Calculated properties

Formula	System	Theory	EA [eV]
molybdenum disulfide	ultrathin sheet	HSE06@PBE	3.68